Computed values

Nb₂CoPt₉ (P4/mmm, #123)
functional: r2SCAN+SOC
magnetocrystalline anisotropy constant: 0.55 MJ/m³
magneto-crystalline anisotropy energy E_MCA: 0.63 meV per magnetic atom

Cr (110) on ζ-Fe2N-type Mo₂C (110)
functional: r2SCAN+rVV10
contact angle θ: 70 deg

MgIrBr₆ (C2/m, #12)
functional: r2SCAN+rVV10
principal EFG component Vzz at the Ir site: -26.3 ×10²¹ V/m²
Ir quadrupolar asymmetry parameter ηQ: 0.24

Ti₃VN₄ (Cmmm, #65)
functional: r2SCAN+SOC
magnetocrystalline anisotropy constant: 0.0042 MJ/m³
magneto-crystalline anisotropy energy E_MCA: 0.0020 meV per magnetic atom

kyawthuite (BiSbO4) (C2/c), holes
functional: HSE06+SOC
Seebeck coefficient α for a doping density of 1e+18/cm³ at 600 K: 822 uV/K
Seebeck coefficient α for a doping density of 1e+19/cm³ at 600 K: 623 uV/K
Seebeck coefficient α for a doping density of 1e+20/cm³ at 600 K: 425 uV/K
Seebeck coefficient α for a doping density of 1e+21/cm³ at 600 K: 225 uV/K

NaZn(CO₃)(OH) (Pc, #7)
functional: DFT (r2SCAN)
1D u_rms(Na) at 0 K: 0.071 Å
1D u_rms(Zn) at 0 K: 0.047 Å
1D u_rms(H) at 0 K: 0.126 Å
1D u_rms(C) at 0 K: 0.055 Å
1D u_rms(O) at 0 K: 0.065 Å

Fe₂As₃S (Pm, #6)
functional: r2SCAN+SOC
sulfur orbital moment m_orb for the [0.40 0 1] spin direction: 0.002 μ_B
S orbital magnetic moment (spin quantization axis along b): 0.000 μ_B

Ca₂IrCu (P4/mmm, #123)
functional: DFT (r2SCAN)
Ir quadrupolar coupling constant CQ (absolute value): 263 MHz
highest pure quadrupole resonance frequency of iridium: 132 MHz

TiNbPd₆ (P4/mmm, #123)
functional: r2SCAN+SOC
magnetocrystalline anisotropy constant: 0.31 MJ/m³
magneto-crystalline anisotropy energy E_MCA: 0.12 meV per magnetic atom

SrPdAuIn₂ (P4/nmm, #129), Au-197 Moessbauer spectrometry
functional: DFT (r2SCAN)
QS(Au): -0.28 mm/s
principal EFG component Vzz at the Au site: -2.66 ×10²¹ V/m²
Au quadrupolar asymmetry parameter ηQ: 0.00

scandium tantalate (ScTaO₄) (Pnc2, #30), Scᵢ center, in the growth that favours it most
functional: r2SCAN with HSE06 band edges
remark: further charges may be stable
formation energy (EF = Eg/2): -1.29 eV

Ba₃Ir₂NbO₉ (P6₃/mmc, #194), Ir-193 Moessbauer spectrometry
functional: DFT (r2SCAN)
QS(Ir): 3.43 mm/s
principal EFG component Vzz at the Ir site: 22.2 ×10²¹ V/m²
Ir quadrupolar asymmetry parameter ηQ: 0.03